* SiH₃OC(CH₃)(CHC(CH₃)(O)) on Mo(321): r2SCAN+rVV10//rev-vdW-DF2 (remark: the same calculation in rev-vdW-DF2 missed its lab check; a lower, chelated state may have been missed; some starts fell apart, so it may be short-lived) adsorption energy E_ads (negative = bound) -4.79 eV, formation energy with CH₄(g), H₂O(g), SiH₄(g) and H₂(g) as reference species 1.05 eV
* Hf(NEtMe)4 adsorbed on a free monolayer of MoS2, with one top S in 16 missing, molecularly adsorbed at 0.72 per nm²: r2SCAN+rVV10 (remark: not checked against measurements; the gap nearly closes, so it's sensitive to the cell and method) adsorption energy (negative if bound) -0.97 eV
* CrO₂Cl₂ adsorbed on the α-cristobalite SiO₂ (101) surface (4.9 single silanols nm⁻²), molecularly adsorbed at 0.61 per nm²: ωB97M-V//r2SCAN+rVV10 (remark: the same calculation in r2SCAN+rVV10 missed its lab check) adsorption energy (negative if bound) -0.43 eV
* AcOH adsorbed on the bare TiN(100) surface, molecularly adsorbed at 0.86 per nm²: vdW-DF2 (remark: the same calculation in r2SCAN+rVV10 missed its lab check) adsorption energy (negative if bound) -0.92 eV
* OH adsorbed on W(110), with half a layer of O in threefold hollows (2×1), coverage 0.88 per nm², intact: vdW-DF2 (remark: not checked against measurements) adsorption energy (negative if bound) -3.75 eV
* Si₂Cl₆ on CH₃O-covered, Si-terminated NbSi₂(10-12) (CH₃O coverage 3.9 nm⁻²), 1.53 nm² of surface per periodic cell: RPBE//rev-vdW-DF2 (remark: the same calculation in rev-vdW-DF2 missed its lab check on clean surfaces; the surface itself rearranges; the layer rearranges into a higher form than its reference, and a lower one may exist; an adsorbed state may be short-lived) adsorption energy E_ads (negative = bound) 0.89 eV
* GaEt3 adsorbed on hydroxylated β-Ga2O3(010), with 5.8 terminal OH and 5.8 bridging OH per nm², molecularly adsorbed at 0.73 per nm²: RPBE-D3//r2SCAN+rVV10 (remark: not checked against measurements) adsorption energy (negative if bound) -1.06 eV
* InMe3 adsorbed on amorphous HfO2 with 6.7 OH per nm², molecularly adsorbed at 0.84 per nm²: RPBE-D3//r2SCAN+rVV10 (remark: not checked against measurements; one small patch, and a learned potential made the glass) adsorption energy (negative if bound) -0.98 eV
* hexafluoroacetylacetone (enol) adsorbed on β-Si3N4(0001) with 6.0 F and 6.0 NH per nm², molecularly adsorbed at 0.67 per nm²: r2SCAN+rVV10 (remark: not checked against measurements) adsorption energy (negative if bound) -0.64 eV
* HCl on the (111) surface of copper: RPBE//rev-vdW-DF2 (remark: the same calculation in rev-vdW-DF2 missed its lab check) adsorption energy E_ads (negative = bound) 0.05 eV
* surface-bound MoF₅ on silicon-terminated tetragonal MoSi₂(112): r2SCAN+rVV10//rev-vdW-DF2 (remark: the same calculation in rev-vdW-DF2 missed its lab check) adsorption energy E_ads (negative = bound) -3.41 eV, formation energy with Mo(s), HF(g) and H₂(g) as reference states -4.26 eV
* CF₃COOH adsorbed on the amorphous Al₂O₃ surface carrying 7.2 OH per square nanometre, molecularly adsorbed at 0.90 per nm²: rev-vdW-DF2//r2SCAN+rVV10 (remark: not checked against measurements; one small patch, and a learned potential made the glass; the surface is metastable, as it has a lower form; at best metastable, as a reacted form is lower in r2SCAN+rVV10) adsorption energy (negative if bound) -1.24 eV
* H₂O adsorbed on the hydroxylated bixbyite In₂O₃ (111) surface (3.4 bridging OH nm⁻²), molecularly adsorbed at 0.56 per nm²: r2SCAN+rVV10 (remark: not checked against measurements) adsorption energy (negative if bound) -1.15 eV
* NbCl5 adsorbed on bare Co(0001), coverage 1.19 per nm², intact: rev-vdW-DF2 (remark: the same calculation in r2SCAN+rVV10 missed its lab check) adsorption energy (negative if bound) -3.20 eV
* Si₂H₆ adsorbed on the Rh(111) surface precovered with 6.0 × 10^14 Cl atoms/cm², 1.01 nm² of surface per periodic cell: rev-vdW-DF2 (remark: this method missed its lab check on clean surfaces; it may split as it lands) adsorption energy E_ads (negative = bound) -0.33 eV
* fluorine adatom on germanium (110) whose top-layer atoms each carry one hydrogen atom, adsorbate density 0.74 nm^-2: HSE06-D3//r2SCAN+rVV10 (remark: not checked against measurements; at best metastable, as a reacted form is lower in r2SCAN+rVV10; a bond of the surface opens) adsorption energy (negative if bound) -2.62 eV, adsorption energy with respect to 1/2 F₂(g) -1.85 eV